Simulation summary

Compound, Space group, Functional, μ_Np [μB]
Li2YNpF8, "I-4, #82", r2SCAN+U, 3.49